Computed values

| Formula | Space group | Case | Theory | Remark | Result |
|---|---|---|---|---|---|
| gaseous NiCl2(OH2) | - | name: aquadichloronickel | ωB97M-V//ωB97X-D3(BJ) | not checked against measurements | vertical ionization energy 10.63 eV; vertical electron affinity 2.02 eV; adiabatic electron affinity (the anion is in loosely held pieces) 2.56 eV; anion vertical detachment energy (the anion is in loosely held pieces) 3.49 eV |
| gas-phase dissociative electron attachment e⁻ + P(NMe2)2 → P(NMe2)⁻ + NMe2 | - | - | ωB97M-V//ωB97X-D3(BJ) | not checked against measurements | thermochemical threshold energy at 0 K 2.15 eV |
| one N atom replacing one O atom in amorphous In-Zn oxide (In:Zn atomic ratio 1:5) | - | at an O site originally bonded to Zn at 2.00 Å, Zn at 2.11 Å, In at 2.15 Å, In at 2.21 Å | HSE | a learned potential made the glass; not checked against measurements, and a related check on crystals missed; one site in one model | reaction energy of filling the O vacancy (negative if favourable) (from ½N2, charge 0 when empty and -1 when filled, Fermi level at the conduction band minimum) 1.15 eV; reaction energy of filling the O vacancy (negative if favourable) (from ½N2, charge +2 when empty and -1 when filled, Fermi level at the conduction band minimum) 1.54 eV |
| pair of neutral Li and Fe atoms in vacuum | - | lowest electronic state found, relative to the separate atoms | scalar-relativistic MP2 | not checked against measurements | interaction energy (0.3 Å apart) 704.5 eV; interaction energy (0.35 Å apart) 475.8 eV; interaction energy (0.4 Å apart) 333.5 eV; interaction energy (0.45 Å apart) 241.7 eV; interaction energy (0.5 Å apart) 180.0 eV; interaction energy (0.6 Å apart) 104.7 eV |
| clean AlN(10-10) slab | - | surface N atom (bonded to 3 Al; level with the surface's top heavy atom; one of 6 alike) | HSE06 ΔSCF on r2SCAN+rVV10 geometries | its lab check passed, but had no case like this | core-level N 1s binding energy (from the vacuum level, calibrated to one measured line) 400.19 eV; core-level N 1s binding-energy shift (relative to the substrate's own line) -0.94 eV |
| gas-phase dissociative ionization e⁻ + MgCpBr → MgBr⁺ + Cp + 2 e⁻ | - | - | CCSD(T)//ωB97X-D3(BJ) | not checked against measurements | thermochemical threshold energy at 0 K 11.27 eV |
| amorphous Al2O3 with 7.2 OH per nm² | - | reaction [C2H5O]* + MoOCl4 → Cl* + [C2H5O]MoOCl3 at a full inhibitor layer of ethanol (bound by EtOH + OH* → C2H5O* + H2O; 5.4 per nm²), less one molecule per cell,, 1.11 nm² cell | rev-vdW-DF2//r2SCAN+rVV10 | not checked against measurements; an unconfirmed saddle; one patch of a glass that a learned potential made; the slab has a lower form | transition-state energy (relative to the separated reactants) -0.20 eV; activation barrier (from the adsorbed state) 0.58 eV |
| Si(001)-(2×1), bare except at the reaction site | - | reaction PCl2* → PCl* + Cl* (decomposition of an adsorbed fragment; the group's Cl moves to a surface Si atom that is two bonds from its site, and its P atom bonds to a surface Si atom that is two bonds from its site) at the two atoms of one dimer (Si-PCl2 and Si-Cl), 2.36 nm² cell | r2SCAN+rVV10 | not checked against measurements; a bare dimer is flat rather than buckled in some state | reaction energy -1.03 eV; reaction energy (to the product, at the best site found) -1.33 eV |
| aqueous deprotonation with ligand loss [Cd(HO2)(H2O)5]⁺ → [Cd(H2O2)(OH)2(H2O)2] + H2O + H⁺ | - | ligand, in any protonation state: peroxide | r2SCAN-D4/SMD//B3LYP-D4 with no outer waters and a literature proton hydration energy | the same calculation in ωB97M-V/SMD missed its lab check; the method's mean absolute error on like measurements is 4.0 log units; a structure keeps a stray imaginary mode | pKa at 25 °C 10.9 |
| AlI* + H* → Al* + HI* on the Mo(321) surface | - | - | harmonic transition-state theory on rev-vdW-DF2 | this method missed its lab check on barriers; no saddle, and the path may rise further | log10 of the forward rate constant in s⁻¹ (200 °C, per site at unit coverages) -8.9; log10 of the forward rate constant in s⁻¹ (300 °C, per site at unit coverages) -5.0; log10 of the forward rate constant in s⁻¹ (400 °C, per site at unit coverages) -2.2 |
| pair of neutral Mg and As atoms in vacuum | - | lowest electronic state found, head-on collision, by centre-of-mass energy | scalar-relativistic LDA | not checked against measurements | distance of closest approach (at 1000 eV) 0.4605 Å; distance of closest approach (at 3000 eV) 0.3049 Å |
| amorphous indium gallium zinc oxide with an atomic ratio of In:Ga:Zn = 4:2:3 | - | O atom (bonded to 2 In and 1 Zn at 1.94 to 2.06 Å), defect-free, quenched sample 5 | r2SCAN with semicore states | such values missed their lab check; a learned potential made the glass; the sign means little, as η is near 1 | quadrupole coupling C_Q of ¹⁷O -5.40 MHz |
| [CeCl(OH)(H2O)6]⁺ cation in water | - | dodecahedral, doublet | ωB97M-V/SMD//B3LYP-D4 with no outer waters | - | intrinsic atomic orbital charge on Ce 1.35 e; intrinsic atomic orbital charge on the Cl ligand -0.69 e; mean intrinsic atomic orbital charge per water ligand 0.14 e; intrinsic atomic orbital charge on the hydroxide ligand -0.50 e; intrinsic atomic orbital charge on the most positive H 0.428 e; spin population on Ce 1.01 |
| diffusion of the Al self-interstitial along the Σ7 (321)[-111] symmetric tilt grain boundary in CsCl-type NiAl | - | - | r²SCAN | not checked against measurements; the defect's lowest form includes an antisite, and might come apart | segregation energy from the same defect in bulk NiAl (negative if bound) -4.04 eV |
| monoclinic HfO2 | #14 | S at the O position neighboring a H interstitial, charge -1, on the O site with 3 Hf at 2.04 to 2.14 Å, atom: S with 5 Hf at 2.38 to 3.14 Å and 9 O at 2.62 to 3.07 Å, part of the defect | r²SCAN | - | Bader charge of S (ground state) -1.10 e |
| a free-standing (001) film of 5 cation layers cut from anatase (I41/amd) TiO2 | - | bare | r2SCAN+rVV10 | not checked against measurements | effective coordination number in cation layer 1 (counted from the surface, mean of both faces) 4.2; effective coordination number in cation layer 2 (counted from the surface, mean of both faces) 6.0; effective coordination number in cation layer 3 (counted from the surface, mean of both faces) 6.0 |
| the reaction star-C4* → CCC* + C* on Si-terminated CoSi2(111) | - | star-C4: three bare carbon atoms around a fourth | optB88-vdW//rev-vdW-DF2 | not checked against measurements; the surface itself rearranges | reaction energy (each species adsorbed separately) 0.14 eV |
| bare NiSi(010), in the setting Pnma, whose b is the shortest axis | - | reacted HCl (split into Cl (on Si) and H (on Si)), coverage 0.89 per nm² | r2SCAN on r2SCAN+rVV10 geometries | the thin slab distorts; the surface is metastable, as it has a lower form; other products may be lower | work function with the adsorbate 4.94 eV |
| monoclinic HfO4Zr | #4 | F interstitial, an ordered alloy, in the growth that favours it most, with chemical potentials relative to the elements of -2.81 eV for F | r2SCAN with HSE06 band edges | a lower state may be missing; the guest may have taken a host atom's site; not checked against measurements | formation energy with Fermi level at valence band top (charge +3) -0.16 eV; formation energy with Fermi level at valence band top (charge +2) -0.07 eV; formation energy with Fermi level at valence band top (charge +1) 0.52 eV |
| amorphous SiO2 surface carrying 4.1 × 10¹⁴ OH/cm² | - | band of the antisymmetric Si-O stretch of OH bonded to Si (mixed with the bend of OH bonded to Si; motion of the slab's own bonds; one mode per cell) at the reacting site before the step O-H* + SiMe3Cl → O-SiMe3* + HCl, 1.5 nm² cell | GGA-PBEsol | one small patch, and a learned potential made the glass | mean length of the stretching bonds 1.620 Å |
| Al(CH3)2Cp adsorbed on Al/Ir-terminated IrAl(110) | - | - | detailed balance with unit sticking on r2SCAN+rVV10//rev-vdW-DF2 | the same calculation in rev-vdW-DF2 missed its lab check on binding energies | log10 of the desorption rate constant in s⁻¹ (200 °C) -17.1; log10 of the desorption rate constant in s⁻¹ (300 °C) -10.4; log10 of the desorption rate constant in s⁻¹ (400 °C) -5.8 |
| amorphous SiCN:H with a hydrogen content of 39 at.% (simulation cell Si36N22C28H54) | - | one H2 molecule, at one cell's lowest site, centred 2.59 Å from the nearest atom of the undisturbed glass, closest contact H to H 2.61 Å | r2SCAN on r2SCAN+rVV10 geometries | not checked against measurements; the glass is a bond-switching model | solution energy (from the free gas, negative if bound) -0.05 eV |
| gas-phase reaction ZnH(SMe) → Zn + MeSH | - | - | ωB97M-V//PBE0-D3(BJ) | not checked against measurements | reaction enthalpy at 298 K 58.8 kJ/mol; Gibbs energy of reaction at 298 K and 1 bar 28 kJ/mol; Gibbs energy of reaction at 500 K and 1 bar 7 kJ/mol; Gibbs energy of reaction at 700 K and 1 bar -14 kJ/mol |
| amorphous indium gallium zinc oxide with an atomic ratio of In:Ga:Zn = 2:1:1 | - | In atom (bonded to 5 O; 3.65 Å from the defect) at an O vacancy holding one H (charge +1; as H on metal; the missing O was bonded to 1 In and 2 Ga; nearest metals Ga at 1.8 Å, In at 2.0 Å, Ga at 2.7 Å, Zn at 3.2 Å and In at 3.3 Å) | LAK on r2SCAN geometries | such values missed their lab check, which had only other elements; a learned potential made the glass | quadrupole coupling C_Q of ¹¹⁵In 261 MHz |
| the reaction (CH3)2NNH2* → CH3N(CH2)NH2* + H* on Cu(111) | - | - | rev-vdW-DF2 | not checked against measurements | reaction energy (each species adsorbed separately) 0.58 eV |
| hydroxylated MgO(111) with 13.1 μ-OH per nm² | - | reaction OH* + aniline → NHPh* + H2O (surface group's replacement), 0.91 nm² cell | rev-vdW-DF2//r2SCAN+rVV10 | not checked against measurements; the product isn't quite the equation's | reaction energy (from the separated reactants to the separated products) 1.03 eV; reaction energy (from the separated reactants to the adsorbed products, before desorption) 1.75 eV |
| La-substituted wurtzite AlN (33.3% cation-site substitution) | - | (0001) film at +3% biaxial strain, one quasi-random Al32La16N48 cell | r²SCAN | not checked against measurements | lattice constant a 3.488 Å; lattice constant c 5.268 Å |
| gas-phase dissociative electron attachment e⁻ + SiH3Me → SiH3 + CH3⁻ | - | - | CCSD(T)//ωB97X-D3(BJ) | not checked against measurements | thermochemical threshold energy at 0 K 3.68 eV |
| bare Ge(100), with buckled dimers (p(2×2)) | - | surface Ge atom (bonded to 4 Ge; 1.6 Å below the surface's top heavy atom; one of 8 alike) | r2SCAN+rVV10 | - | shortest bond length Ge-Ge 2.44 Å; longest bond length Ge-Ge 2.53 Å |
| a (100) superlattice of rutile TiO2 and SiO2 | - | 2 and 2 cation planes in turn, stress-free, space group Pmn21, the ideal rutile cell's axes, single domain at 0 K and fixed strain | DFT-LDA | the same calculation in r2SCAN+rVV10 missed its lab check; undoped rutile TiO2 comes out much too soft | permittivity between fields of ±1 MV/cm (normal to the layers) 21.0; polarization induced by 1 MV/cm (normal to the layers) 1.77 μC/cm²; energy density stored at 1 MV/cm (normal to the layers) 0.89 J/cm³ |
| ferroelectric orthorhombic (Pca2_1) Hf0.5Zr0.5O2(111) sandwiched between short-circuited Ir(111) electrodes | - | 4 cation planes thick, ordered alloy, fcc Ir strained to fit the film, abrupt single-domain model, polarization counted from cubic fluorite | r2SCAN+rVV10 | not checked against measurements; rough, as the film has no bulk-like middle | out-of-plane zero-field polarization of the structure in the film's middle (counted from cubic fluorite) 34.6 μC/cm²; out-of-plane strain in the film's middle (relative to the bulk at the same in-plane lattice) 0.2 % |
| gaseous Ta(NtBu)Br3 | - | name: tribromo(tert-butylimido)tantalum | binary-encounter-Bethe (BEB) theory on Hartree-Fock orbitals with an ωB97M-V threshold | not checked against measurements; Hartree-Fock's electronic state may differ from DFT's | total electron-impact ionization cross section at 70 eV 27.3 Å²; total electron-impact ionization cross section at 100 eV 26.2 Å²; total electron-impact ionization cross section at 200 eV 20.4 Å²; total electron-impact ionization cross section at 500 eV 11.8 Å²; total electron-impact ionization cross section at 1000 eV 7.10 Å² |